{"formula": "Ga2Al2BP5", "sg": "Cm", "xc": "r²SCAN", "mass density [g/cm^3]": 3.236, "mean distance to the closest neighbouring atom [Å]": 2.215, "lattice parameter a [Å]": 12.36, "unit-cell parameter b [Å]": 3.712, "cell length c [Å]": 9.176, "β (conventional cell) [deg]": 118.9}
{"formula": "monoclinic HfSn2S2TeSe3", "sg": "Cm", "xc": "rev-vdW-DF2", "mass density [g/cm^3]": 5.983, "mean distance to the closest neighbouring atom [Å]": 2.664, "lattice parameter a [Å]": 14.11, "unit-cell parameter b [Å]": 3.745, "cell length c [Å]": 9.153, "β (conventional cell) [deg]": 104.3}
{"formula": "monoclinic Cs2RbKCd4P4", "sg": "C2/m", "xc": "HSE06", "mass density [g/cm^3]": 4.276, "mean distance to the closest neighbouring atom [Å]": 2.948, "lattice parameter a [Å]": 23.34, "unit-cell parameter b [Å]": 4.427, "cell length c [Å]": 7.669, "β (conventional cell) [deg]": 109.1}
{"formula": "orthorhombic Ru2Ag3AuO10", "sg": "Pmm2", "xc": "r²SCAN+D3(BJ)", "mass density [g/cm^3]": 6.266, "mean distance to the closest neighbouring atom [Å]": 1.898, "lattice parameter a [Å]": 5.826, "unit-cell parameter b [Å]": 6.219, "cell length c [Å]": 6.456, "mean Ag–neighbor distance (4 nearest neighbors) [Å]": 2.211}